DFT results

According to DFT (r2SCAN), BaMg3Pt2 (C2/m) has a DOS(EF) (with SOC) of 0.41 per eV per atom.